DFT results

According to DFT-HSE06, CuPt-ordered InP0.5As0.5 has a calculated band gap of 0.85 eV.
According to DFT-PBEsol, orthorhombic ordered PtGe0.5Si0.5 (space group Pmn2_1) (at 5 GPa) has a density of states within about 0.2 eV of the Fermi level of 0.229 states/eV per atom.
At the DFT-PBE level, YScSi2O7 (space group C2) shows a calculated smallest direct gap of 4.938 eV.
At the r²SCAN+D3(BJ) level, Cs2S3 (space group Cmc21) shows a hole mass (harmonic mean over directions) of 3.754 m_e.
At the SCAN level, KRuSn2O6 (space group P4/mmm) shows a hole mass (harmonic mean over directions) of 0.948 m_e and a largest spin moment on one atom of 3.789 μB.
According to rVV10, trigonal WTiS2Te2 (space group P3m1) has a density of states within about 0.2 eV of the Fermi level of 0.431 states/eV per atom.
According to DFT-PBE, rhombohedral Mn2CoCuSb2 (space group R3m) has a magnetic moment of 1.33 μB/atom.
At the DFT-PBE level, CdZnGa4O8 (space group F-43m) shows an electron effective mass of 0.22 m_e.
According to DFT-PBEsol, monoclinic In2GaAlP4 (space group Cm) has a formation energy of -0.33 eV/atom.
At the Stillinger-Weber (force field) level, orthorhombic CdHgZnTe3 (space group Imm2) (under biaxial strain of -3% in the (001) plane) shows an energy relative to the unstrained cell of 11.76 meV/atom and a mean in-plane stress, positive in tension of -1.938 GPa.
According to DFT-PBEsol, orthorhombic CaCdS2O8 (space group Amm2) (under uniaxial strain of +2.4% in the [100] direction) has a calculated smallest direct gap of 3.946 eV.
At the PBE+D4 level, BiTe3 (space group R3m) shows a formation energy of 0.02 eV/atom.
According to DFT-PBE, tetragonal CsLiPb2Cl6 (space group P4/mmm) (at 3 GPa) has a volume of 32.7 Å³/atom.
At the GFN1-xTB (tight binding) level, tetragonal Ga2AlAs3 (space group I-4m2) shows a bulk modulus of 59 GPa.
At the SevenNet-0+D3(BJ) (machine-learned potential) level, cubic NaTaO3 (remark: without LO-TO splitting) shows a highest zone-center phonon of 576 cm-1.
According to DFT-PBE, orthorhombic Ta2O5 (space group Cmmm) (+3% axial strain along [100] at fixed cross-section) has a mean distance to the nearest neighbour of 1.971 Å, a shortest distance from O to its first shell of neighbours of 1.933 Å and a longest distance from O to its first shell of neighbours of 2.222 Å.